Computed values

According to r2SCAN+rVV10, VTcSe₄ (Cm, no. 8) has a volume of 20 Å3/atom.